DFT results

a C dangling bond (backed by three Si) near the interface of SiO2 on the polar faces of 4H-SiC, 0.8 Å into the 4H-SiC from interface 2, the C face, (000-1), of 4H-SiC against SiO2, total charge 0, reaction: C• + HF → C-F + H; hybrid DFT (HSE06) (remark: one path at one site in one model; not checked against measurements); energy of the initial state with respect to the neutral dangling bond plus free HF 0.27 eV; apparent reaction barrier measured from the isolated neutral dangling bond and gaseous HF 3.13 eV; final-state energy relative to the isolated neutral dangling bond and gas-phase HF 2.21 eV; ΔE(∞), reactants and products each at infinite separation 2.13 eV